First-principles data

According to r2SCAN meta-GGA, VTi2CaSb4 [#69] has a B_0 of 65 GPa. At the r2SCAN+U level, CoNa2TeO6 [#146] shows a first-step weight loss due to O2 release of 3.2 %.